DFT results

When Zr$_{2}$PdAuCu$_{2}$In$_{2}$ (P$\bar{4}$m2) is calculated with revTPSS, the formation enthalpy is -0.46 eV per atom.
We ran DFT-HSE06 on C40 vanadium disilicide and found that its softest optical mode frequency at q = 0 (negative if unstable) is 167.5 1/cm.